- tetragonal Zr₂Si (dizirconium silicide) (I4/mcm, No. 140), Na_Si center, 1 out of 8: HISS density of states within about 0.4 eV of the Fermi energy 0.384 states/eV per atom
- monoclinic Al₅InSbAs₅ (Pm, No. 6): r2SCAN average volume per atom 24.8 A^3/atom
- tetragonal ordered CdS₀.₅Se₀.₅ (P4̄m2, No. 115), V_Se⁰ center, 32-atom simulation cell: HSE06 average outward displacement of the defect's nearest neighbors -0.296 Å, max. displacement of host atoms 0.713 Å
- SnGe4Si9 (R3m): GFN1-xTB (tight binding) density of states within about 0.4 eV of the Fermi energy 0.120 states/eV per atom
- orthorhombic In₂AuPd₈ (Immm, No. 71): BLYP density of states within about 0.4 eV of the Fermi energy 0.573 states/eV per atom
- Zn₄PdPt, slab cut parallel to the (100) plane, film thickness ~8 Å, plane indexed on the ordered lattice, Cd replacing the outermost Zn atoms: LDA (VWN) density of states within about 0.2 eV of the Fermi energy 0.348 states/eV per atom
- tetragonal InSc₂Y₃N₆ (P4mm, No. 99), Y_In⁰ center, relative to the pure elements, supercell of 48 atoms: MS1 (remark: doubtful: it includes the strain energy of another functional's geometry) defect formation enthalpy ΔHf -4.16 eV
- tetragonal Ni₂CoMgC (P4/mmm, No. 123), V_Co⁰ center, 30-atom simulation cell: BEEF-vdW density of states within about 0.4 eV of the Fermi energy 0.618 states/eV per atom